## HfO₂(-111) (monoclinic, hydroxylated, 2.3 terminal OH nm⁻² + 2.3 bridging OH nm⁻²), surface Hf atom (bonded to 6 O, and to C of the adsorbate; 1.5 Å below the adsorbate-free surface's top heavy atom; one of 2 alike) beside intact adsorbed MgCp2, θ = 0.76 nm⁻²
r2SCAN ΔSCF on r2SCAN+rVV10 geometries results
remark: its lab check passed, but had no case like this; partly dissociated, with a bond stretched by over 18%; less sure for a transition metal in a compound
XPS chemical shift of Hf 4f7/2 from the substrate component: 0.00 eV
initial-state part of BE(Hf 4f7/2) − BE(substrate Hf 4f7/2): 0.11 eV
final-state relaxation term in BE(Hf 4f7/2) − BE(substrate Hf 4f7/2): -0.11 eV